DFT results

According to r2SCAN+D3(BJ), a 2D form of PbZnTe₂ in R3m, rhombohedral (layer number N = 1) has an E_form of -0.2 eV per atom.
According to evGW0@r2SCAN, Cl substituting for O (site 8 of 9) in Al2O3 in Pm (1 in 18) has a calculated largest spacing between adjacent energy levels near the Fermi level of 3.713 eV and a calculated electronic gap between occupied and empty levels of 2.835 eV. As measured, undoped Al2O3 (phase not stated) has a band gap of 8.8 eV.